Calculated properties

We ran transition-state theory on r2SCAN+rVV10 on the ligand transfer F* + SiCl4 → Cl* + SiFCl3, which hands Cl to a top Si atom (originally bonded to 3 O and 1 F) on (101) surface of α-cristobalite SiO₂ with 4.9 F/nm² (1.63 nm² cell) (remark: this method missed its lab check on barriers) and found that its base-10 logarithm of the forward rate per unoccupied site in s⁻¹, from the gas at 1 Torr, 150 °C is -20.6, its base-10 logarithm of the forward rate per unoccupied site in s⁻¹, from the gas at 1 Torr, 250 °C is -16.5, its base-10 logarithm of the forward rate per unoccupied site in s⁻¹, from the gas at 1 Torr, 350 °C is -13.6, its lg(k/s⁻¹) at 150 °C, reactant already adsorbed is -13.4, its lg(k/s⁻¹) at 250 °C, reactant already adsorbed is -8.7 and its lg(k/s⁻¹) at 350 °C, reactant already adsorbed is -5.4. When lone manganese atom on a free-standing one-layer 1T-ZrS₂ membrane with two S vacancies, one in each face and as near each other as possible is calculated with r2SCAN+rVV10 (remark: not checked against measurements; the empty opening is metastable), the through-sheet diffusion barrier from where the atom lands is 1.65 eV. We ran transition-state theory on optB88-vdW//r2SCAN+rVV10 on the reaction Ru(EtCp)2 → C14H17Ru* + H* (by C-H scission, on the surface's metal atoms; Ru(EtCp)2 = bis(ethylcyclopentadienyl)ruthenium) at a full inhibitor layer of isopropanol (bound by iPrOH → C3H7O* + ½ H2; 5.0 per nm²), less one molecule per cell, on bare (100) face of TiN (1.78 nm² cell, gas at 10 Pa) (remark: not checked against measurements; with estimated vibrations) and found that its E_a(from adsorbed state, 250 °C) in the Arrhenius rate law is 2.07 eV, its common logarithm of the forward reaction rate coefficient (per second, from the adsorbed state) at 250 °C is -6.4, its log10(k_rev/s⁻¹) at 250 °C is 4.3 and its log10 of the reactive uptake coefficient at 250 °C is -16.3. When the aqueous cleavage of the Si-O bond of Si(OH)-O at a bridgehead of the cage Si(OSiH2O)3SiH (a cluster model of SiO2) by acid hydrolysis with H3O⁺ (3 further explicit waters, etchant at 1 mol/L, associative path) is calculated with PBE0-D3(BJ)/SMD//B3LYP-D4 (remark: this method missed its lab check; the change with temperature is unreliable; probably too high, as the hydronium must stay beside the bond), the log10 of the pseudo-first-order Eyring rate constant per bond in s⁻¹ at 80 °C and 1 mol/L etchant is -2.5 and the log10 of the pseudo-first-order Eyring rate constant per bond in s⁻¹ at 160 °C and 1 mol/L etchant is -1.7. We ran r²SCAN on vacancy-mediated migration of Al in molybdenum monophosphide [P6̄m2] (on P's site, paired with a vacancy of P, rich limits set by the pure elements or spontaneous vacancies, ignoring other compounds) (remark: this method missed its lab check; diffusion in real samples may be far faster) and found that its Q with thermal equilibrium vacancies (Mo-rich limit) is 3.76 eV and its Q with thermal equilibrium vacancies (P-rich limit) is 5.17 eV. When the reaction Ru(C6H6)(chd) → C12H13Ru* + H* (by C-H scission; Ru(C6H6)(chd) = (benzene)(1,3-cyclohexadiene)ruthenium) at a full inhibitor layer of (dimethylamino)trimethylsilane (bound by SiMe3(NMe2) → SiC5H14N* + ½ H2; 1.9 per nm²), less one molecule per cell, on clean (0001) surface of ruthenium (1.57 nm² cell) is calculated with rev-vdW-DF2//r2SCAN+rVV10 (remark: not checked against measurements; a higher saddle may lie on the way), the E_TS relative to the separated reactants is -1.52 eV, the transition-state energy relative to the adsorbed state is 0.06 eV and the change in transition-state energy on inhibition, inhibited minus uninhibited, most favourable site on each surface is 1.10 eV. We ran r²SCAN on wurtzite AlN co-doped with Mg (6.25% of cation sites) and W (2.08% of cation sites) (stress-free, one quasi-random Al44Mg3WN48 cell, single domain) (remark: the same calculation in r2SCAN+rVV10 missed its lab check) and found that its piezoelectric strain constant d33 is 6.3 pm/V, its piezoelectric strain constant d31 is -2.4 pm/V, its piezoelectric strain constant d15 is -2.4 pm/V and its effective thin-film piezoelectric constant d33,f, clamped in plane, along c is 4.78 pm/V. We ran r²SCAN on an O atom (bonded to 2 Ga and 1 Zn; to 3 Ga and 1 Zn without the defect; 2.46 Å from the defect) at an O vacancy holding one H (charge -1; as H on metal; the missing O was bonded to 2 Ga and 1 Zn; nearest metals Ga at 1.8 Å, Zn at 2.0 Å, Ga at 2.4 Å, Zn at 2.5 Å and Zn at 3.1 Å) in amorphous 1:3:6 indium-gallium-zinc oxide (remark: such values missed their lab check; a learned potential made the glass; it may ionize in a larger cell; metals trap two of the electrons, and in HSE06 such forms are almost never as stable as charge +1; the sign means little, as η is near 1) and found that its C_Q(¹⁷O) is 2.85 MHz and its EFG tensor asymmetry is 1. When an O atom (bonded to 2 In and 1 Ga at 1.84 to 2.16 Å) in a-InGaZnO₄ (low density, 5.53 g/cc) (defect-free, quenched sample 2) is calculated with r²SCAN (remark: such values missed their lab check; a learned potential made the glass; the sign means little, as η is near 1), the C_Q(¹⁷O) is 4.58 MHz and the EFG tensor asymmetry is 0.93. We ran HSE06 ΔSCF on r2SCAN+rVV10 geometries on a C atom (in C7H7O; bonded to 2 H, O and C) of reacted benzaldehyde (turned into C7H7O (with H from the slab, on Si)) on Si(100)-(2×1):H with H–Si–Si–H dimers (coverage 0.85 per nm²) (remark: its lab check passed, but had no case like this; other products may be lower) and found that its binding energy E_b of the carbon 1s level with respect to the vacuum level of the surface without adsorbates (calibrated to one measured line) is 291.03 eV. We ran LAK on r2SCAN geometries on rhombohedral (R3m) InGaZnO₄ in which 6.25% of the Ga is replaced by Nb ([Nb] = 7.7×10²⁰ cm⁻³) (crystal with Ga and Zn in separate layers, periodic array of neutral dopants, at the undoped r2SCAN lattice, site symmetry m, no spin-orbit coupling) (remark: not checked against measurements; another form is close in energy, and other methods may prefer it) and found that its mean energy of the lowest majority-spin Nb d level in the conduction band (above the valence band edge) is 2.73 eV, its bottom of the lowest majority-spin Nb d level in the conduction band (above the valence band edge) is 2.72 eV, its top of the lowest majority-spin Nb d level in the conduction band (above the valence band edge) is 2.74 eV, its electron occupancy of the lowest spin-up (majority) Nb d level in the conduction band is 98 % and its share on Nb of the lowest majority-spin Nb d level in the conduction band is 74 %. When TaF5 adsorbed on N-terminated ε-TaN(10-11) is calculated with RPBE//rev-vdW-DF2 (remark: the same calculation in rev-vdW-DF2 missed its lab check; some starts fell apart, so it may be short-lived), the ΔE_ads (negative for stable adsorption) is -2.04 eV and the formation energy with Ta(s), HF(g) and H₂(g) as reference states is -7.30 eV.